Task: estimate the optB88-vdW//rev-vdW-DF2 result for the reaction Mo(EtCp)* + O* → Mo(cyclo[C(CHCH3)CHCHCHCH])* + OH* on Mo(110) (remark: this method puts whole depositions too far uphill).
Answer: reaction energy (each species adsorbed separately) 0.58 eV

Q: What does ωB97M-V//r²SCAN+rVV10 give for Cl2 adsorbed on a free monolayer of MoS2, with one top S in 16 missing (coverage 0.72 per nm², intact) (remark: not checked against measurements; at best metastable, as a reacted form is lower in r2SCAN+rVV10)?
A: The adsorption energy (negative if bound) is -0.16 eV.

Q: What does ωB97M-V//ωB97X-D3(BJ) give for the Mo(CO)(NO)⁺ + CO + 2e⁻ channel in electron ionization of gas-phase Mo(CO)2(NO) (remark: not checked against measurements; unsure, as CCSD(T) disagrees; spin-contaminated)?
A: The thermochemical threshold energy at 0 K is 8.38 eV.

Task: estimate the rev-vdW-DF2 result for cyclic CH(O)CH2CH2CHCHCH adsorbed on the Ru(0001) surface.
Answer: shortest bond from adsorbate O to surface Ru 2.11 Å, shortest bond from adsorbate C to surface Ru 2.15 Å, O-C bond length within the adsorbate 1.45 Å and longest C-C bond length within the adsorbate 1.53 Å

Task: estimate the LC-ωPBE-D3(BJ)/SMD//B3LYP-D4 result for the aqueous oxidation of the Ge-Ge bond of GeH2(GeH3)-GeH3 (a cluster model of germanium) by peracetic acid with HF (one-step oxidation by 1 molar preassociated etchant with 3 added explicit waters) (remark: this method missed its lab check; the change with temperature is unreliable; B3LYP-D4 and ωB97M-V disagree, so the saddle may be misplaced; ωB97M-V's barriers for Ge and SiGe are far above those from measured etch rates).
Answer: log10 of the Eyring rate per bond in s⁻¹ (80 °C, 1 mol/L of preassociated etchant) -14.9

Q: What does r²SCAN+rVV10 give for the reaction O-Sn(NMe2)3* + H → O-Sn(NMe2)2* + HNMe2 (ligand's removal by a hydrogen atom; following O-H* + Sn(NMe2)4 → O-Sn(NMe2)3* + HNMe2; the grafted Sn is bonded to one O of the surface) on hydroxylated α-cristobalite SiO2(101) with 4.9 single silanols per nm² (lateral cell area of 1.63 nm²) (remark: not checked against measurements; a barrierless path may exist; a lower path may exist)?
A: The transition-state energy (relative to the separated reactants) is -0.16 eV and the reverse barrier (from the adsorbed products) is 2.55 eV.

Task: estimate the HSE06 ΔSCF on r²SCAN+rVV10 geometries result for an N atom (in C3H10NSi; bonded to H and Si, and to 2 Zr of the surface) of reacted SiMe3(NHSiMe3) (split into C3H9Si (on O) and C3H10NSi (on Zr)) on bare monoclinic ZrO2(-111) (coverage 0.75 per nm²) (remark: its lab check passed, but had no case like this; other products may be lower).
Answer: core-level N 1s binding energy (from the vacuum level of the adsorbate-free surface, calibrated to one measured line) 401.95 eV

Task: estimate the PBE0-D3(BJ)//ωB97X-D3(BJ) result for the gas-phase dissociative electron attachment e⁻ + TiCl(NH2)3 → TiCl(NH2)2 + NH2⁻ (remark: not checked against measurements).
Answer: thermochemical threshold energy at 0 K 2.91 eV

Task: estimate the RPBE//rev-vdW-DF2 result for dissociation of adsorbed N2 into 2 adsorbed N atoms on Rh(111) at an O precoverage of 9.9 nm⁻² (lateral cell area: 1.01 nm²) (remark: not checked against measurements; the layer rearranges into a higher form than its reference, and a lower one may exist; the search may have missed a lower arrangement of the layer).
Answer: reaction energy (each species adsorbed separately) 3.09 eV

Q: What does B3LYP-D4/C-PCM give for the third transition state in the aqueous cleavage of the Si-N bond of Si(NHSiH3)(NH2)2-NHSiH3 (a cluster model of silicon nitride) by water (3 further explicit waters, in pure water, associative path; at this point: H transfer)?
A: The Si-N distance (bond to the leaving group) is 2.050 Å and the magnitude of the imaginary frequency is 741 cm-1.

Q: What does ωB97M-V//ωB97X-D3(BJ) give for gaseous LaBr3 (name: lanthanum tribromide)?
A: The change in the cation's energy on relaxing from the neutral's geometry is -1.14 eV and the change in the anion's energy on relaxing from the neutral's geometry is -0.14 eV.

Q: What does HSE06 on r²SCAN geometries give for an In atom (bonded to 6 O at 2.12 to 2.39 Å) in indium zinc oxide (amorphous, 5 In per 1 Zn) (no defects, quench #2) (remark: such values missed their lab check, which had only other elements; a learned potential made the glass)?
A: The quadrupole coupling C_Q of ¹¹⁵In is 233 MHz.

Task: estimate the HSE06 on r²SCAN+rVV10 geometries result for zinc blende AlN co-doped with 4.17% Ca and 4.17% Hf on the cation sites (no applied stress, one SQS realization with cell contents Al44Ca2Hf2N48) (remark: not checked against measurements).
Answer: energy relative to the wurtzite phase 77.0 meV per formula unit

Task: estimate the r2SCAN meta-GGA result for Hf0.5Zr0.5O2:Lu (6.25 cat%) in the monoclinic P21/c phase with compensating V_O on 1.56% of sites (εxx = εyy = +2% referred to the polar phase's (001) plane, this phase's own lowest-energy orientation, one SQS realization, Hf15Zr15Lu2O63) (remark: not checked against measurements).
Answer: mean static permittivity (at fixed strain) 18.6, static permittivity normal to the film (at fixed strain, with its long axis in the film's plane and its twofold axis in the film's plane) 20.8, mean optical permittivity 4.62, lowest principal static permittivity (at fixed strain) 15.9, middle principal static permittivity (at fixed strain) 19.1 and highest principal static permittivity (at fixed strain) 20.8

Q: What does CCSD(T)//ωB97X-D3(BJ) give for the gas-phase electron-impact dissociative ionization e + GaH2(PH3) → GaH(PH3)⁺ + H + 2e (remark: not checked against measurements)?
A: The thermochemical threshold energy at 0 K is 9.28 eV.

Q: What does a collision-limit estimate on PBE0-D3(BJ) give for the gas-phase reaction Hf(MeCp)(NH2)3 → Hf(MeCp)(NH2)2 + NH2 (remark: not checked against measurements)?
A: The log10 of an upper bound on the high-pressure rate constant in s⁻¹ (200 °C) is -26.3, the log10 of an upper bound on the high-pressure rate constant in s⁻¹ (300 °C) is -18.5 and the log10 of an upper bound on the high-pressure rate constant in s⁻¹ (400 °C) is -13.0.

Task: estimate the PBE0-D3(BJ) result for the gas-phase reaction Si(NHEt)(NMe2)3 → SiH(NMe2)3 + HN=CHMe (remark: not checked against measurements).
Answer: reaction enthalpy at 298 K 165.5 kJ/mol and reaction entropy at 298 K and 1 bar 182 J/(mol K)

Task: estimate the PBE0-D3(BJ) result for the gas-phase reaction Ir(MeCp)(cod) → Ir(cod) + MeCp (cod: 1,5-cyclooctadiene).
Answer: shortest Ir-C distance to the leaving ligand in the reactant 2.183 Å, longest Ir-C distance to the leaving ligand in the reactant 2.278 Å, total Wiberg-Mayer bond order to the leaving ligand 1.24, Bader charge on the leaving ligand in the reactant -0.23 e and electronic dissociation energy to unrelaxed fragments 523 kJ/mol

Q: What does r2SCAN meta-GGA give for a Si dangling bond (backed by two Si and one O) with added OH near the interface of HfO2 on Si(001) (at a depth of 0.6 Å in Si, measured from interface 2 between its lower (001) face and HfO2) (remark: one site in one model; the site was built around H, so may be tight; a lower structure may be missing; not checked against measurements)?
A: The binding energy (positive if bound) relative to a free OH radical (charge 0 before and after) is 5.33 eV, the binding energy (positive if bound) relative to a free OH radical (Fermi level at the VBM of Si) is 5.33 eV, the binding energy (positive if bound) relative to a free OH radical (Fermi level at mid-gap of Si) is 5.33 eV and the binding energy (positive if bound) relative to a free OH radical (Fermi level at the CBM of Si) is 5.32 eV.

Task: estimate the r²SCAN on r²SCAN+rVV10 geometries result for an N atom (in C9H24HfN3; bonded to 2 C and Hf; one of 2 alike) of the adsorbed product of the step Hf(NEtMe)4 → Hf(NEtMe)3* + NEtMe* on bare Si(100) in the p(2×2) buckled-dimer reconstruction (adsorbed at an areal density of 0.85/nm²) (remark: the product may have lower forms).
Answer: Bader charge of N (ground state) -1.26 e, Bader charge of N (with the core hole, counting its charge) -1.19 e and adsorbate's gain of Bader electrons with the core hole (which overstates the charge transfer) 0.31

Q: What does r²SCAN+rVV10 give for the reaction HfCl4 → HfCl3* + Cl* at a full inhibitor layer of ethanol (bound by EtOH + OH* → C2H5O* + H2O; 5.9 per nm²), less one molecule per cell, on amorphous HfO2 surface bearing 6.7 OH groups per nm² (slab cell with a surface area of 1.19 nm²) (remark: one patch of a glass that a learned potential made)?
A: The reacting Hf-O distance at the transition state (shorter of two) is 2.14 Å, the reacting Hf-O distance at the transition state (longer of two) is 2.22 Å, the reacting Cl-Hf distance at the transition state (shorter of two) is 2.56 Å and the reacting Cl-Hf distance at the transition state (longer of two) is 3.15 Å.

Q: What does r²SCAN+rVV10 give for the etch step (*Ge)GeF3 + HF(g) → *GeH + GeF4(g) (HF breaking the last Ge-Ge back bond; once the site has reacted with 2 HF) on Ge(100)-(2×1), with one H on each dimer atom (1.28 nm² cell) (remark: not checked against measurements; may include the relief of strain in an etched pit)?
A: The reaction energy (from the separated reactants to the separated products) is 0.48 eV, the reaction energy (from the separated reactants to the adsorbed products, before desorption) is 0.39 eV and the desorption energy of the gaseous product is 0.09 eV.

Task: estimate the r²SCAN ΔSCF on r²SCAN+rVV10 geometries result for a surface O atom (bonded to H and 2 Al; donating an H bond to O; 2.5 Å below the adsorbate-free surface's top heavy atom) beside intact adsorbed SiF2 on amorphous Al2O3 with 7.2 OH per nm² (coverage 0.90 per nm²) (remark: its lab check passed, but had no case like this; one small patch, and a learned potential made the glass; the surface is metastable, as it has a lower form; a bond of the surface opens).
Answer: core-level O 1s binding energy (from the vacuum level of the adsorbate-free surface, calibrated to one measured line) 538.08 eV, core-level O 1s binding-energy shift (relative to the substrate's own line) 2.04 eV, initial-state part of the O 1s shift (relative to the substrate's own line) 1.46 eV and final-state (screening) part of the O 1s shift (relative to the substrate's own line) 0.58 eV

Task: estimate the LAK result for orthorhombic Sc3RuC4 (scandium ruthenium carbide) in Immm (structure optimized with r2SCAN, axes chosen so that c > b > a) (remark: the lattice has imaginary phonons at 295 K in one or more functionals).
Answer: mean Fermi velocity 3.91 ×10⁵ m/s